Computed values

1. CuZn$_2$O$_3$ (copper zinc oxide) (P3m1, No. 156): PBE density of states within about 0.2 eV of the Fermi level 0.532 states/eV per atom
2. Mo$_2$MnSi (molybdenum manganese silicide) (Fm-3m, No. 225): PBEsol (remark: not the ground state) density of states within about 0.2 eV of the Fermi level 1.040 states/eV per atom, mean Fermi velocity 3.288 10⁵ m/s, spin polarisation near the Fermi level 40.08 %, largest spin moment on one atom 1.850 μB
3. ZrW (Cmmm): PBEsol density of states within about 0.2 eV of the Fermi level 1.244 states/eV per atom, mean Fermi velocity 5.028 10⁵ m/s
4. AgCu$_2$Sn intermetallic (Pmn2$_1$, No. 31), (001) plane strained biaxially by +1%: LAK density of states within about 0.2 eV of the Fermi level 0.263 states/eV per atom
5. YB2 (P6/mmm), on the lattice of ScB2: r2SCAN density of states within about 0.2 eV of the Fermi level 0.326 states/eV per atom, mean Fermi velocity 5.688 10⁵ m/s, shear modulus (Hill average) 224.0 GPa, Young's modulus (Hill average) 538.1 GPa, elastic constant C11 535.6 GPa, elastic constant C12 124.2 GPa
6. RuNiCuAl intermetallic (P4mm, No. 99), +1% uniaxial deformation along [001]: WC density of states within about 0.2 eV of the Fermi level 0.985 states/eV per atom, mean Fermi velocity 2.610 10⁵ m/s, energy relative to the unstrained cell 0.376 meV/atom, uniaxial stress, positive in tension 0.992 GPa
7. D022 NbAl3 (I4/mmm), +1.5% shear strain between [110] and [001]: PW91 density of states within about 0.2 eV of the Fermi level 0.131 states/eV per atom
8. Ti$_2$Ag intermetallic (I4/mmm, No. 139), at p = 1.5 GPa: SCAN (remark: doubtful: the average over energy may be far from the value at the Fermi level itself, and can even change the other way) density of states within about 0.2 eV of the Fermi level 0.605 states/eV per atom
9. MnFePtPd (Pmmm): LDA (remark: not the ground state) density of states within about 0.2 eV of the Fermi level 1.290 states/eV per atom, mean Fermi velocity 2.858 10⁵ m/s, spin polarisation near the Fermi level 20.73 %, largest spin moment on one atom 2.671 μB
10. MoReTe$_4$ (molybdenum rhenium telluride) (R3m, No. 160): rev-vdW-DF2 density of states within about 0.2 eV of the Fermi level 0.721 states/eV per atom
11. CrVP$_2$ (chromium vanadium phosphide) (P-3m1, No. 164): PBEsol density of states within about 0.2 eV of the Fermi level 0.475 states/eV per atom, mean Fermi velocity 3.081 10⁵ m/s
12. TaVSe5 (I4mm), at 1.5 GPa: PW91 density of states within about 0.2 eV of the Fermi level 0.551 states/eV per atom, spin polarisation near the Fermi level 35.55 %, largest spin moment on one atom 0.941 μB
13. C1 Hf1 N1 V1 (R3m, No. 160): LAK density of states within about 0.2 eV of the Fermi level 0.406 states/eV per atom, mean Fermi velocity 4.342 10⁵ m/s
14. Pt$_2$TaSi (platinum tantalum silicide) (Pmc2$_1$, No. 26), +1.5% strain along [001], no Poisson relaxation: r2SCAN density of states within about 0.2 eV of the Fermi level 0.462 states/eV per atom
15. Pd3In2 (R-3m): PBE density of states within about 0.2 eV of the Fermi level 0.412 states/eV per atom, Drude plasma energy (mean over directions) 6.782 eV, Drude plasma energy (in the basal plane) 6.873 eV, Drude plasma energy (along c) 6.597 eV, resistivity times mean free path, ρλ (mean over directions) 9.420 10⁻¹⁶ Ω m², resistivity times mean free path, ρλ (in the basal plane) 9.103 10⁻¹⁶ Ω m²
16. Ca2Hg3Si (R-3m): PBE+D3(BJ) (remark: doubtful: the k-mesh, or the interpolation on it, may be too coarse) density of states within about 0.2 eV of the Fermi level 0.501 states/eV per atom